Within WC, TaNb₂Mo₃ in Cmmm (remark: doubtful: it includes the strain energy of another functional's geometry) is found to have a heat of formation of -0.1 eV/atom. Within SCAN, NbNi in P4/mmm (remark: doubtful: it includes the strain energy of another functional's geometry) is found to have a heat of formation of -0.2 eV/atom. Measurements on NbNi (phase not stated) find a formation enthalpy of -45.2 kJ/mol.